compound & symmetry & system & method & result \\
\hline
Ni$_2$RhCu$_2$ & No. 12 & - & r²SCAN & site moments (Ni) 0.72 μB; site moments (Rh) 0.59 μB; site moments (Cu) 0.06 μB \\
Sr5Sb3O & I4/mcm & - & r²SCAN+rVV10 & mean Bader charge (Sr) 1.41 e; mean Bader charge (Sb) -1.84 e; mean Bader charge (O) -1.52 e \\
Ca$_3$BiTe & No. 64 & - & r²SCAN+rVV10 shifted to the HSE06 gap & refractive index at 589 nm (along a) 3.04; refractive index at 589 nm (along b) 3.42; refractive index at 589 nm (along c) 3.56 \\
Sr$_3$Au$_3$In$_8$ & No. 71 & - & r²SCAN & colour CIELAB (L*) 83; colour CIELAB (a*) 0.00; colour CIELAB (b*) -3; colour CIELAB (C*) 3 \\
GdCuW$_2$O$_8$ & No. 2 & - & r²SCAN shifted to the HSE06 gap & refractive index at 589 nm (at 28° from c) 2.22; refractive index at 589 nm (at 35° from a) 2.37; refractive index at 589 nm (at 37° from b) 2.48 \\
Sc2MgHfAs4 & P2/m & - & r²SCAN & elastic constant (C46) 15.4 GPa \\
Pd5Pt2Zn4 & C2/m & - & r²SCAN & mean Bader basin volume (Pd) 15.8 Å³; mean Bader basin volume (Pt) 18.0 Å³; mean Bader basin volume (Zn) 10.9 Å³ \\
LiHgPaCl$_6$ & No. 163 & - & r²SCAN+rVV10 & elastic constant (C11) 20.0 GPa; elastic constant (C12) 8.0 GPa; elastic constant (C13) 3.6 GPa; elastic constant (C33) 6.9 GPa; elastic constant (C44) 2.2 GPa; elastic constant (C15) 1.2 GPa \\
Cs$_4$CdF$_6$ & No. 167 & - & r²SCAN & mean Bader charge (Cs) 0.90 e; mean Bader charge (Cd) 1.44 e; mean Bader charge (F) -0.84 e \\
NpNi$_4$Hg & No. 216 & 237Np Mössbauer spectrum & r²SCAN & isomer shift against NpAl2 (Np) -11 mm/s \\
Rb3Ce2PaTe6 & C2/m & - & r²SCAN+rVV10 & states at Fermi level with spin-orbit coupling 0.73 per eV per atom \\
ordered Mg$_{1.5}$Zn$_{0.5}$Pd & No. 123 & - & r²SCAN & states at the Fermi level 0.33 per eV per atom \\
Cr2CoNi & Pmmm & - & r²SCAN & site moments (Co) 1.39 μB; site moments (Ni) 0.05 μB \\
K$_2$Ag$_2$ZrS$_4$ & No. 21 & - & r²SCAN+rVV10 & mean electron effective mass 0.46 electron masses \\
FrK$_2$CrO$_4$ & No. 121 & - & r²SCAN with spin–orbit coupling & orbital moments (spins along c, Cr) -0.002 μB; orbital moments (spins along a, Cr) -0.021 μB \\
NaTl$_2$YF$_6$ & No. 12 & - & r²SCAN & calculated band gap 4.8 eV \\